DFT results

Task: estimate the DD-RSH-CAM with spin-orbit coupling result for BiNaP₂S₆ in Pc.
Answer: computed DD-RSH-CAM Eg(min. direct) − Eg(fundamental) 0.00 eV

Q: What does DD-RSH-CAM with spin-orbit coupling give for bismite (bismuth oxide)?
A: The computed DD-RSH-CAM Eg(min. direct) − Eg(fundamental) is 0.20 eV.

Task: estimate the DD-RSH-CAM with spin-orbit coupling result for CaNaIBr₂ in C2/m.
Answer: computed DD-RSH-CAM Eg(min. direct) − Eg(fundamental) 0.00 eV

Q: What does DD-RSH-CAM with spin-orbit coupling give for BaTeS2 in P-421m?
A: The computed DD-RSH-CAM Eg(min. direct) − Eg(fundamental) is 0.00 eV.